With r²SCAN, we obtain for Ga3Ru2Sr (#63) a width of hyperbolic range of 0.00 eV and a mean interband ε2 from 800 to 2500 nm of 37. With r²SCAN, we obtain for Li2PbMg3O6 (C2/m) an elastic constant (C11) of 256 GPa, an elastic constant (C12) of 64.7 GPa, an elastic constant (C13) of 51.9 GPa, an elastic constant (C22) of 264 GPa, an elastic constant (C23) of 58.8 GPa and an elastic constant (C33) of 297 GPa. Calculations on C16H6AuCuF10N2 (#1) with r²SCAN+rVV10 yield an electrons per atom (filled shells, Cu 3d) of 9.7, a band centre from the valence band top (filled shells, Cu 3d) of -1.23 eV, an electrons per atom (filled shells, Au 5d) of 9.5, a band centre from the valence band top (filled shells, Au 5d) of -2.44 eV, an electrons per atom (filled shells, C 2p) of 2.5 and a band centre from the valence band top (filled shells, C 2p) of -6.06 eV. Calculations on the 193Ir Mössbauer spectrum of Ir3MnY2 (#166) with r²SCAN yield an isomer shift against Ir metal (Ir) of 1.13 mm/s. Calculations on Co3Fe5 (#123) with r²SCAN yield an absorption of a small sphere in water (400 to 700 nm) of 14 μm²/μm³ and an absorption of a small sphere in water (700 to 1350 nm) of 6.0 μm²/μm³. With r²SCAN+rVV10, we obtain for ordered Na0.5Li0.5Br (#122) a hole mass (in the ab plane) of 3.3 m_e and a hole mass (along c) of 2.7 m_e. Calculations on NpPb2CsO6 (#146) with r²SCAN shifted to the HSE06 gap yield a refractive index at 589 nm (across c) of 2.30 and a refractive index at 589 nm (along c) of 2.18. With r²SCAN, we obtain for Cu3Er2RbSe5 (#63) a formation energy of -1.31 eV per atom. Calculations on AgY2LiTe4 (#10) with r²SCAN+rVV10 yield a nearest neighbours (Ag–Te) of 3.04 Å, a nearest neighbours (Li–Te) of 3.04 Å and a nearest neighbours (Y–Te) of 3.07 Å. With r²SCAN, we obtain for La2CSe (#166) a band centre from the Fermi level (filled shells, Se 4p) of -2.99 eV. With r²SCAN, we obtain for W2Hg2O7 (#13) a mean Bader basin volume (Hg) of 24.9 Å³, a mean Bader basin volume (W) of 9.1 Å³ and a mean Bader basin volume (O) of 14.1 Å³. With r²SCAN, we obtain for SnMgCa (#11) a formation energy of -0.65 eV per atom. Calculations on AlCaAtO6 (#163) with r²SCAN shifted to the HSE06 gap yield an onset of direct absorption at 1 per μm of 3.34 eV, a theoretical onset above band gap of 0.32 eV, an onset of direct absorption at 10 per μm of 3.57 eV, a direct absorption at 589 nm of 0.00 per μm and an efficiency of an ideal solar cell 0.5 μm thick by direct absorption of 1.9 %. Calculations on UTeI (#59) with r²SCAN+rVV10 yield a formation energy of -1.09 eV per atom. Calculations on Zr2AlGe (P21/m) with r²SCAN yield an elastic constant (C11) of 258 GPa, an elastic constant (C12) of 60.4 GPa, an elastic constant (C13) of 75.0 GPa, an elastic constant (C22) of 221 GPa, an elastic constant (C23) of 95.0 GPa and an elastic constant (C33) of 183 GPa. Calculations on Y2Mn2O7 (Fd-3m) with r²SCAN+U yield a shear modulus of 121 GPa, a Young's modulus of 303 GPa, a Poisson ratio of 0.25, a density of 5.45 g/cm³, a hydrostatic bulk modulus of 205 GPa and a universal anisotropy index of 0.01.